Relaxed structures from a DFT study of interstitial O near the interface of monoclinic ZrO2(001) on amorphous SiO2

They can include metastable forms and reference structures, such as a clean host or a free molecule. Learned potentials proposed many of the starting structures, and made any amorphous part.

A periodic cell (O179Si39Zr50, charge -1, net moment 1 μB), relaxed in r2SCAN:
268
Lattice="11.5549 0 0 0.1303 11.6515 0 0 0 26.6745" pbc="T T T"
O 0.565 4.107 0.039
O 3.505 11.396 0.048
O 10.626 1.837 0.079
O 2.919 8.687 0.091
O 8.035 8.903 0.102
O 1.189 6.791 0.176
O 6.225 4.181 0.281
O 2.81 2.276 0.471
O 9.772 5.341 0.532
O 0.617 9.378 0.476
O 7.523 0.259 0.592
Zr 5.75 11.478 0.685
O 5.483 7.035 0.831
Zr 3.547 6.804 1.018
Zr 10.106 9.076 0.975
Zr 0.822 2.238 1.231
Zr 7.843 4.517 1.211
Zr 9.211 0.787 1.375
Zr 4.794 3.197 1.381
Zr 0.165 5.621 1.583
Zr 2.466 10.167 1.552
O 3.662 4.884 1.744
Zr 6.894 8.031 1.681
O 1.238 0.309 1.768
O 8.41 2.712 1.781
O 5.943 9.794 1.89
O 10.768 7.416 2.005
O 5.536 1.442 2.353
O 10.223 10.776 2.377
O 0.938 3.8 2.545
O 7.828 6.196 2.453
O 3.354 8.433 2.591
O 10.931 1.744 2.742
O 8.722 8.722 2.722
O 6.365 4.021 2.812
O 1.777 6.318 2.788
O 3.937 11.044 2.767
O 3.581 2.85 3.235
O 10.443 5.161 3.233
O 8.22 0.567 3.252
O 1.274 9.803 3.253
O 5.998 7.652 3.549
Zr 7.221 2.301 3.707
Zr 2.668 4.63 3.725
Zr 9.607 7.032 3.729
Zr 0.374 11.648 3.672
Zr 4.93 9.432 3.799
Zr 4.03 1.04 4.045
Zr 1.825 7.999 4.148
Zr 8.77 10.404 4.085
Zr 10.969 3.377 4.166
Zr 6.386 5.706 4.168
O 1.976 0.766 4.427
O 8.955 3.042 4.511
O 4.376 5.426 4.465
O 6.756 10.166 4.451
O 11.349 7.596 4.582
O 5.919 1.327 5.048
O 10.651 10.643 5.025
O 1.331 3.664 5.116
O 8.311 5.977 5.116
O 3.706 8.304 5.191
O 11.274 1.483 5.36
O 6.686 3.788 5.39
O 2.113 6.119 5.431
O 9.052 8.459 5.408
O 4.439 10.812 5.37
O 3.628 2.067 5.921
O 1.396 9.056 5.913
O 8.389 11.474 5.9
O 10.593 4.428 5.968
O 6.035 6.499 6.087
Zr 1.623 1.732 6.338
Zr 8.562 4.071 6.377
Zr 3.98 6.407 6.428
Zr 10.971 8.691 6.389
Zr 6.409 11.044 6.372
Zr 10.008 0.436 6.733
Zr 5.361 2.768 6.737
Zr 0.79 5.106 6.812
Zr 7.79 7.349 6.768
O 6.405 8.925 6.811
Zr 3.169 9.731 6.786
O 2.163 11.529 7.079
O 9.072 2.282 7.184
O 4.397 4.56 7.175
O 11.432 6.916 7.277
O 10.969 10.374 7.606
O 6.245 1.1 7.688
O 1.662 3.388 7.744
O 8.652 5.681 7.779
O 4.019 8.005 7.833
O 0.127 1.299 7.992
O 7.074 3.663 8.024
O 4.767 10.606 7.985
O 2.471 5.951 8.078
O 9.421 8.221 8.101
O 7.387 10.209 8.075
O 1.974 9.35 8.514
O 9.017 0.18 8.625
O 4.285 2.446 8.579
O 11.232 4.741 8.655
O 6.731 7.091 8.676
Zr 1.051 11.165 8.932
Zr 7.97 1.905 8.968
Zr 3.347 4.239 9.03
Zr 5.816 8.928 8.966
Zr 10.321 6.569 9.146
Zr 4.727 0.592 9.329
Zr 0.15 2.922 9.414
Zr 7.162 5.258 9.444
Zr 9.212 9.912 9.386
Zr 2.528 7.624 9.482
O 2.706 0.203 9.743
O 5.151 4.959 9.917
O 9.713 2.465 9.963
O 0.541 7.154 9.974
O 7.46 9.16 10.25
O 11.2 10.205 10.18
O 6.626 0.869 10.286
O 2.017 3.197 10.353
O 9.008 5.386 10.407
O 4.442 7.831 10.45
O 0.445 0.979 10.593
O 7.377 3.332 10.588
O 5.232 10.342 10.582
O 2.859 5.64 10.682
O 9.784 7.884 10.876
O 4.326 1.635 11.124
O 2.085 8.985 11.119
O 8.934 11.065 11.18
O 11.335 3.93 11.32
Zr 2.299 1.212 11.591
O 6.758 6.265 11.646
Zr 9.266 3.683 11.656
Zr 4.757 6.009 11.685
Zr 6.157 2.207 11.831
Zr 11.643 8.332 11.765
Zr 7.113 10.444 11.838
Zr 10.762 11.64 11.832
Zr 3.838 9.578 11.908
Zr 1.557 4.65 12.083
O 3.045 11.265 12.448
O 5.021 3.878 12.547
O 1.478 6.964 12.596
Zr 8.474 7.153 12.555
O 11.044 9.949 12.723
O 9.669 1.659 12.894
O 2.547 2.928 12.921
O 7.778 8.944 12.87
O 7.219 0.696 12.981
O 7.655 3.115 13.112
O 9.457 5.022 13.149
O 3.989 7.855 13.074
O 0.637 0.63 13.199
O 5.457 10.592 13.206
O 3.321 5.498 13.332
O 10.588 7.175 13.361
Si 4.015 3.121 13.593
Si 2.719 6.979 13.631
O 4.768 1.608 13.68
Si 8.27 1.737 13.718
O 0.492 4.872 13.726
Si 10.681 5.655 14.031
Si 5.004 0.068 14.319
O 1.536 9.876 14.308
Si 0.761 11.343 14.503
O 8.182 6.896 14.557
O 3.928 3.587 15.099
O 2.264 7.467 15.118
O 10.81 11.063 15.099
O 3.879 11.177 15.136
O 8.185 1.706 15.348
O 6.099 0.262 15.485
O 10.489 5.381 15.628
Si 1.581 8.861 15.589
O 9.021 9.15 15.729
O 1.429 0.357 15.779
Si 8.332 7.679 15.937
O 11.602 8.724 16.073
Si 10.415 9.848 16.105
Si 6.878 1.403 16.303
Si 2.85 11.204 16.356
O 5.984 2.754 16.534
Si 4.594 3.61 16.553
O 6.87 7.851 16.587
O 2.448 9.661 16.718
O 4.768 5.177 16.898
O 9.175 6.929 17.135
Si 10.384 5.862 17.162
O 3.485 2.966 17.533
O 3.354 0.304 17.629
O 0.227 6.55 17.608
O 10.335 10.472 17.582
O 7.221 0.783 17.761
O 4.633 7.76 17.757
Si 6.142 8.378 17.906
Si 4.251 6.2 18.045
O 6.379 9.97 17.953
O 10.148 4.706 18.32
O 2.677 6.057 18.297
Si 3.056 1.692 18.412
O 1.487 1.723 18.771
Si 7.08 11.18 18.775
Si 1.224 6.436 18.865
Si 10.136 10.731 19.148
O 6.692 7.8 19.334
O 5.056 5.727 19.364
O 8.53 10.813 19.432
O 10.787 0.437 19.544
O 3.994 1.74 19.711
O 1.297 7.836 19.651
Si 10.825 4.434 19.798
Si 0.382 1.499 19.938
O 0.652 5.286 19.853
O 5.992 11.494 19.93
O 10.831 9.534 20.002
O 11.163 2.895 20.114
Si 6.209 6.506 20.173
O 7.462 5.531 20.407
Si 0.728 9.039 20.539
O 1.832 10.24 20.492
Si 4.841 0.812 20.718
O 9.867 4.888 21.025
O 1.193 1.009 21.277
O 5.841 1.771 21.538
O 3.699 0.011 21.587
Si 8.393 5.042 21.634
O 5.54 6.883 21.609
Si 2.225 11.34 21.634
O 5.276 4.259 22.061
O 0.581 8.577 22.09
O 7.79 3.614 22.187
Si 6.28 3.038 22.418
Si 5.097 5.75 22.68
O 8.366 6.197 22.793
O 1.765 10.691 23.069
O 3.601 5.881 23.206
Si 0.789 9.416 23.46
O 6.092 2.498 23.94
O 6.07 5.864 23.969
O 10.91 9.901 24
Si 7.471 6.631 24.092
O 7.215 8.203 24.322
O 10.231 0.692 24.373
O 1.726 4.728 24.408
O 11.379 2.979 24.455
O 8.397 10.458 24.528
O 3.573 1.429 24.618
Si 3.243 5.197 24.644
O 1.383 8.473 24.63
O 10.792 5.495 24.8
Si 9.921 10.845 24.843
Si 4.84 2.437 24.945
O 4.162 3.897 24.979
Si 0.35 4.37 25.109
Si 11.222 1.597 25.238
Si 7.383 9.472 25.343
O 8.231 6.051 25.408
O 1.16 1.018 25.664
O 3.488 6.223 25.811
Si 9.796 6.241 25.834
O 6.046 10.26 25.752
Si 2.788 1.068 26
O 10.235 7.759 26.033
Si 1.419 8.278 26.234
O 5.278 1.837 26.399
O 10.075 10.843 26.457

A periodic cell (O179Si39Zr50), relaxed in r2SCAN:
268
Lattice="11.5549 0 0 0.1303 11.6515 0 0 0 26.6745" pbc="T T T"
O 0.555 4.109 0.042
O 3.478 11.4 0.05
O 10.6 1.841 0.096
O 2.904 8.694 0.083
O 8.023 8.907 0.101
O 1.181 6.794 0.189
O 6.217 4.177 0.292
O 2.801 2.279 0.487
O 9.757 5.338 0.537
O 0.602 9.377 0.482
O 7.509 0.243 0.646
Zr 5.732 11.474 0.676
O 5.479 7.04 0.789
Zr 3.545 6.807 0.989
Zr 10.09 9.075 0.977
Zr 0.806 2.24 1.23
Zr 7.835 4.51 1.22
Zr 9.204 0.78 1.403
Zr 4.778 3.199 1.382
Zr 2.438 10.171 1.539
Zr 0.149 5.621 1.581
Zr 6.88 8.026 1.66
O 1.21 0.308 1.777
O 8.386 2.7 1.808
O 3.656 4.898 1.754
O 5.912 9.781 1.879
O 10.753 7.417 2.02
O 5.521 1.451 2.372
O 10.21 10.77 2.408
O 0.92 3.801 2.55
O 7.812 6.197 2.456
O 3.322 8.432 2.576
O 8.697 8.721 2.728
O 10.914 1.746 2.753
O 6.35 4.028 2.824
O 1.749 6.314 2.804
O 3.915 11.049 2.76
O 3.555 2.85 3.232
O 10.42 5.155 3.236
O 8.223 0.564 3.32
O 1.258 9.805 3.267
O 5.951 7.637 3.514
Zr 7.207 2.306 3.714
Zr 2.649 4.631 3.721
Zr 9.583 7.021 3.726
Zr 0.355 11.648 3.679
Zr 4.89 9.416 3.76
Zr 4.015 1.048 4.033
Zr 1.795 7.995 4.136
Zr 8.747 10.377 4.11
Zr 10.95 3.378 4.167
Zr 6.372 5.716 4.164
O 1.964 0.769 4.431
O 8.938 3.058 4.523
O 4.361 5.405 4.486
O 6.72 10.136 4.452
O 11.332 7.581 4.597
O 5.913 1.308 5.064
O 1.315 3.659 5.125
O 8.28 5.968 5.125
O 10.636 10.639 5.065
O 3.672 8.305 5.177
O 11.259 1.48 5.367
O 6.667 3.786 5.409
O 2.093 6.113 5.44
O 9.039 8.44 5.396
O 4.415 10.801 5.356
O 3.628 2.068 5.924
O 1.366 9.057 5.924
O 10.581 4.432 5.983
O 8.355 11.341 6.007
O 5.998 6.586 6.057
Zr 1.614 1.749 6.326
Zr 6.331 11.023 6.331
Zr 8.549 4.083 6.383
Zr 3.965 6.38 6.41
Zr 10.94 8.678 6.38
Zr 9.995 0.424 6.74
Zr 5.367 2.746 6.75
Zr 0.777 5.105 6.818
Zr 7.746 7.375 6.785
Zr 3.124 9.73 6.757
O 6.653 9.095 7.015
O 2.168 11.535 7.077
O 9.052 2.263 7.161
O 4.415 4.552 7.187
O 11.421 6.923 7.298
O 6.272 1.033 7.708
O 10.966 10.344 7.681
O 1.663 3.394 7.751
O 8.64 5.7 7.806
O 4.02 8.018 7.801
O 0.136 1.3 7.993
O 7.083 3.645 8.042
O 4.791 10.597 7.963
O 2.48 5.951 8.089
O 9.399 8.258 8.095
O 2.003 9.362 8.534
O 9.055 0.179 8.61
O 4.304 2.425 8.584
O 11.23 4.748 8.67
O 6.647 7.044 8.661
Zr 5.656 8.841 8.933
Zr 1.117 11.208 8.937
Zr 8.001 1.901 8.975
Zr 3.358 4.233 9.038
Zr 10.31 6.57 9.147
O 7.335 10.247 9.222
Zr 4.767 0.587 9.345
Zr 0.167 2.927 9.423
Zr 9.481 9.928 9.383
Zr 7.159 5.25 9.469
Zr 2.493 7.61 9.498
O 2.744 0.216 9.744
O 5.15 4.915 9.946
O 9.727 2.476 9.959
O 0.537 7.146 9.999
O 7.497 9.09 10.129
O 11.331 10.232 10.246
O 6.638 0.919 10.329
O 2.034 3.198 10.361
O 9.017 5.431 10.448
O 4.422 7.805 10.433
O 0.471 1.001 10.612
O 7.409 3.352 10.609
O 5.226 10.289 10.592
O 2.863 5.636 10.701
O 9.807 7.955 10.844
O 4.346 1.641 11.134
O 2.106 8.95 11.156
O 9.005 11.03 11.178
O 11.344 3.932 11.326
Zr 2.33 1.222 11.607
O 6.755 6.252 11.617
Zr 9.284 3.685 11.672
Zr 4.752 5.978 11.709
Zr 7.11 10.54 11.746
Zr 0.113 8.332 11.804
Zr 10.677 0.006 11.891
Zr 6.171 2.246 11.859
Zr 3.856 9.557 11.949
Zr 1.563 4.646 12.104
O 3.059 11.252 12.438
Zr 8.482 7.132 12.535
O 5.027 3.894 12.584
O 1.487 6.952 12.635
O 7.675 8.911 12.645
O 11.055 9.945 12.757
O 9.692 1.672 12.908
O 2.56 2.926 12.932
O 7.257 0.7 12.972
O 7.669 3.118 13.136
O 4.014 7.814 13.083
O 0.68 0.64 13.224
O 9.449 5.013 13.171
O 5.499 10.628 13.176
O 10.586 7.156 13.333
O 3.317 5.476 13.363
Si 4.018 3.124 13.627
O 4.786 1.616 13.69
Si 8.292 1.741 13.739
O 0.485 4.855 13.736
Si 2.733 6.964 13.664
Si 10.681 5.646 14.04
Si 5.04 0.072 14.322
O 1.572 9.887 14.326
O 8.175 6.968 14.519
Si 0.815 11.362 14.538
O 3.913 3.565 15.133
O 2.291 7.478 15.141
O 3.926 11.144 15.132
O 10.861 11.098 15.124
O 8.209 1.708 15.364
O 6.134 0.271 15.482
O 10.483 5.399 15.633
Si 1.61 8.876 15.614
O 9.051 9.184 15.683
O 1.5 0.379 15.793
Si 8.344 7.726 15.919
O 11.626 8.746 16.082
Si 10.439 9.872 16.111
Si 6.895 1.411 16.322
Si 2.912 11.209 16.371
O 5.999 2.763 16.532
Si 4.606 3.615 16.578
O 6.885 7.895 16.57
O 2.48 9.675 16.739
O 4.777 5.189 16.889
O 9.188 6.971 17.109
Si 10.387 5.891 17.168
O 3.427 0.323 17.625
O 3.514 2.983 17.579
O 0.236 6.567 17.604
O 10.322 10.475 17.59
O 4.652 7.765 17.75
O 7.221 0.791 17.779
Si 6.157 8.386 17.907
Si 4.26 6.209 18.043
O 6.387 9.979 17.968
O 10.139 4.741 18.326
O 2.685 6.074 18.291
Si 3.085 1.692 18.433
O 1.511 1.688 18.766
Si 7.083 11.186 18.797
Si 1.232 6.451 18.864
Si 10.137 10.74 19.159
O 6.713 7.787 19.322
O 5.066 5.724 19.356
O 8.534 10.825 19.449
O 10.795 0.444 19.544
O 4.002 1.738 19.745
O 1.303 7.85 19.651
Si 10.831 4.446 19.796
O 0.654 5.303 19.85
Si 0.396 1.5 19.933
O 10.833 9.54 20.004
O 5.992 11.489 19.951
O 11.187 2.905 20.081
Si 6.221 6.499 20.167
O 7.47 5.52 20.41
Si 0.729 9.047 20.544
O 1.833 10.248 20.505
Si 4.846 0.803 20.749
O 9.875 4.877 21.033
O 1.196 1.019 21.283
O 3.699 0.008 21.615
O 5.853 1.755 21.568
Si 8.399 5.035 21.64
O 5.545 6.876 21.602
Si 2.222 11.348 21.649
O 5.284 4.25 22.063
O 0.571 8.584 22.094
O 7.798 3.609 22.202
Si 6.289 3.033 22.431
Si 5.096 5.744 22.671
O 8.365 6.193 22.797
O 1.749 10.699 23.082
O 3.596 5.862 23.192
Si 0.777 9.421 23.463
O 6.093 2.506 23.96
O 6.06 5.869 23.968
O 10.9 9.901 24.02
Si 7.462 6.631 24.088
O 7.209 8.206 24.319
O 10.215 0.695 24.387
O 1.716 4.715 24.404
O 11.347 2.988 24.464
O 8.387 10.466 24.538
O 3.562 1.436 24.626
Si 3.233 5.189 24.631
O 1.365 8.468 24.631
O 10.788 5.507 24.808
Si 9.911 10.849 24.855
Si 4.833 2.44 24.952
O 4.154 3.898 25.001
Si 0.339 4.373 25.109
Si 11.196 1.608 25.25
Si 7.373 9.473 25.337
O 8.218 6.056 25.412
O 1.141 1.045 25.686
O 3.465 6.227 25.794
Si 9.781 6.241 25.837
O 6.038 10.267 25.753
Si 2.772 1.078 26.004
O 10.225 7.757 26.052
Si 1.404 8.277 26.232
O 5.267 1.833 26.41
O 10.06 10.847 26.475

A periodic cell (O179Si39Zr50), relaxed in r2SCAN:
268
Lattice="11.5549 0 0 0.1303 11.6515 0 0 0 26.6745" pbc="T T T"
O 0.561 4.116 0.049
O 10.611 1.854 0.09
O 2.913 8.698 0.101
O 8.03 8.911 0.116
O 3.489 11.406 0.054
O 1.19 6.798 0.193
O 6.215 4.188 0.296
O 2.804 2.284 0.491
O 0.61 9.382 0.489
O 7.512 0.275 0.593
O 9.765 5.348 0.55
Zr 5.741 11.484 0.671
O 5.491 7.035 0.842
Zr 3.553 6.813 1.006
Zr 10.101 9.079 0.982
Zr 0.81 2.249 1.235
Zr 7.833 4.532 1.222
Zr 9.202 0.792 1.375
Zr 4.779 3.208 1.381
Zr 0.157 5.629 1.591
Zr 2.448 10.179 1.552
Zr 6.894 8.041 1.69
O 1.22 0.315 1.782
O 8.398 2.724 1.802
O 3.648 4.902 1.756
O 5.928 9.797 1.894
O 10.763 7.425 2.028
O 5.519 1.46 2.364
O 10.219 10.787 2.404
O 7.827 6.206 2.478
O 0.928 3.811 2.556
O 3.343 8.441 2.601
O 8.715 8.732 2.739
O 10.92 1.755 2.755
O 6.359 4.037 2.83
O 1.757 6.331 2.813
O 3.921 11.055 2.764
O 8.198 0.568 3.243
O 3.56 2.867 3.239
O 10.434 5.167 3.254
O 1.267 9.811 3.276
O 5.99 7.661 3.567
Zr 0.227 0.003 3.679
Zr 7.223 2.315 3.698
Zr 2.655 4.647 3.73
Zr 9.597 7.035 3.741
Zr 4.905 9.431 3.779
Zr 4 1.06 4.023
Zr 8.768 10.417 4.091
Zr 10.96 3.383 4.173
Zr 6.384 5.717 4.19
Zr 1.812 8.006 4.156
O 1.961 0.78 4.431
O 8.948 3.042 4.534
O 4.371 5.431 4.482
O 6.744 10.175 4.45
O 11.342 7.605 4.608
O 5.9 1.322 5.05
O 1.323 3.66 5.131
O 10.639 10.638 5.068
O 8.308 5.984 5.15
O 3.701 8.311 5.206
O 11.259 1.474 5.376
O 6.683 3.777 5.406
O 2.106 6.117 5.447
O 9.041 8.459 5.427
O 4.407 10.831 5.354
O 3.625 2.067 5.929
O 1.394 9.061 5.945
O 8.359 11.537 5.866
O 10.585 4.425 5.988
O 6.034 6.474 6.122
Zr 1.614 1.735 6.339
Zr 6.33 11.148 6.262
Zr 8.558 4.071 6.394
Zr 3.973 6.393 6.432
Zr 10.966 8.675 6.409
Zr 9.982 0.415 6.739
Zr 5.351 2.784 6.748
O 6.212 8.866 6.732
Zr 0.791 5.089 6.822
Zr 7.791 7.374 6.803
Zr 3.156 9.723 6.793
O 2.187 11.534 7.096
O 9.088 2.272 7.218
O 4.384 4.552 7.188
O 11.453 6.901 7.292
O 7.277 9.596 7.443
O 6.247 1.086 7.69
O 10.955 10.365 7.678
O 1.658 3.368 7.762
O 8.633 5.7 7.799
O 3.983 7.992 7.851
O 0.111 1.278 8.01
O 7.083 3.652 8.043
O 4.855 10.599 7.98
O 2.463 5.933 8.104
O 9.485 8.214 8.12
O 8.836 0.047 8.544
O 1.996 9.364 8.546
O 4.298 2.449 8.593
O 11.22 4.722 8.665
O 6.741 7.127 8.71
Zr 1.097 11.192 8.948
Zr 7.98 1.886 8.971
Zr 5.725 8.889 9.012
Zr 3.346 4.237 9.051
Zr 10.335 6.555 9.156
Zr 4.737 0.603 9.337
Zr 0.154 2.91 9.428
Zr 9.426 9.902 9.424
Zr 7.162 5.261 9.472
Zr 2.518 7.612 9.507
O 2.73 0.229 9.74
O 5.152 4.949 9.923
O 9.716 2.405 9.977
O 0.544 7.139 10.007
O 7.472 9.483 9.956
O 6.632 0.85 10.311
O 11.311 10.207 10.254
O 2.021 3.205 10.37
O 9.02 5.405 10.442
O 4.47 7.826 10.449
O 0.472 0.986 10.624
O 7.392 3.325 10.595
O 5.198 10.325 10.585
O 2.875 5.648 10.712
O 9.782 7.951 10.85
O 4.344 1.646 11.132
O 2.12 8.938 11.162
O 9.024 11.08 11.198
O 11.332 3.919 11.323
Zr 2.327 1.219 11.615
O 6.766 6.216 11.611
Zr 9.279 3.663 11.671
Zr 4.762 5.974 11.72
Zr 7.129 10.527 11.738
Zr 0.112 8.329 11.803
Zr 10.685 0.003 11.911
Zr 6.172 2.217 11.853
Zr 3.87 9.556 11.96
Zr 1.56 4.645 12.106
O 3.052 11.247 12.434
Zr 8.486 7.115 12.519
O 5.033 3.884 12.572
O 1.486 6.948 12.644
O 7.66 8.878 12.608
O 11.063 9.933 12.77
O 9.696 1.676 12.927
O 2.562 2.926 12.932
O 7.254 0.701 12.976
O 7.662 3.113 13.126
O 4.023 7.795 13.08
O 0.691 0.647 13.243
O 9.447 4.99 13.172
O 5.493 10.618 13.178
O 10.585 7.136 13.318
O 3.315 5.464 13.366
Si 4.024 3.122 13.621
O 4.785 1.609 13.684
Si 8.288 1.743 13.742
O 0.481 4.839 13.733
Si 2.737 6.956 13.667
Si 10.676 5.632 14.037
Si 5.043 0.066 14.322
O 1.583 9.895 14.337
O 8.183 6.965 14.512
Si 0.825 11.368 14.554
O 3.927 3.562 15.129
O 2.302 7.479 15.143
O 3.928 11.146 15.138
O 10.869 11.1 15.133
O 8.206 1.714 15.367
O 6.137 0.269 15.483
O 10.49 5.396 15.633
Si 1.619 8.875 15.618
O 9.06 9.183 15.673
O 1.507 0.379 15.813
Si 8.351 7.725 15.911
O 11.634 8.744 16.081
Si 10.446 9.868 16.112
Si 6.896 1.409 16.325
Si 2.921 11.206 16.381
O 6 2.76 16.541
Si 4.609 3.612 16.578
O 6.893 7.898 16.565
O 2.489 9.671 16.748
O 4.778 5.186 16.89
O 9.195 6.973 17.104
Si 10.393 5.891 17.167
O 3.439 0.319 17.636
O 3.511 2.981 17.573
O 0.242 6.567 17.606
O 10.323 10.462 17.594
O 4.661 7.762 17.749
O 7.226 0.787 17.78
Si 6.166 8.384 17.904
Si 4.266 6.208 18.045
O 6.391 9.977 17.971
O 10.143 4.744 18.327
O 2.691 6.076 18.297
Si 3.09 1.691 18.435
O 1.516 1.684 18.769
Si 7.087 11.184 18.799
Si 1.237 6.45 18.868
Si 10.14 10.734 19.162
O 6.724 7.784 19.318
O 5.075 5.723 19.357
O 10.799 0.439 19.543
O 8.538 10.823 19.453
O 4.009 1.746 19.746
O 1.306 7.847 19.66
Si 10.835 4.445 19.796
Si 0.399 1.497 19.932
O 0.66 5.299 19.85
O 10.836 9.537 20.012
O 5.996 11.492 19.953
O 11.188 2.902 20.076
Si 6.23 6.5 20.168
O 7.479 5.523 20.416
O 1.837 10.247 20.509
Si 0.733 9.045 20.551
Si 4.85 0.808 20.749
O 9.883 4.875 21.036
O 1.197 1.019 21.284
O 3.702 0.012 21.613
O 5.857 1.758 21.57
Si 8.408 5.035 21.645
O 5.553 6.88 21.602
Si 2.226 11.35 21.65
O 5.286 4.255 22.064
O 0.579 8.585 22.103
O 7.802 3.612 22.205
Si 6.291 3.038 22.432
Si 5.104 5.75 22.672
O 8.378 6.192 22.805
O 1.757 10.704 23.086
O 3.607 5.876 23.201
Si 0.786 9.425 23.47
O 6.093 2.514 23.961
O 6.07 5.869 23.969
O 10.909 9.905 24.026
Si 7.473 6.629 24.095
O 7.223 8.203 24.331
O 10.223 0.701 24.389
O 1.725 4.744 24.419
O 11.374 2.993 24.463
O 8.394 10.466 24.546
O 3.563 1.445 24.627
Si 3.245 5.207 24.642
O 1.379 8.478 24.641
O 10.789 5.507 24.816
Si 9.917 10.854 24.858
Si 4.834 2.449 24.953
O 4.156 3.908 25.006
Si 0.349 4.382 25.116
Si 11.211 1.613 25.247
Si 7.382 9.472 25.348
O 8.224 6.052 25.423
O 1.149 1.041 25.689
O 3.49 6.242 25.805
Si 9.788 6.244 25.846
O 6.042 10.257 25.76
Si 2.779 1.082 26.008
O 10.229 7.761 26.057
Si 1.414 8.283 26.241
O 5.266 1.842 26.41
O 10.067 10.854 26.477
